First-principles data

crystal  symmetry  method  unscreened free-carrier plasma energy ħω_p [eV]  smallest eigenvalue of the unscreened plasma frequency tensor [eV]  lowest plasmon frequency [eV]  quasi-static Q_LSPR (−ε1/ε2) at 633 nm  solar-weighted absorptance of an optically thick sample [%]  luminous transmittance of a 10 nm thick film [%]
Ca2Ru2Rh3B4  Fmmm  r2SCAN meta-GGA  3.29  2.69  15.51  0.06  48  34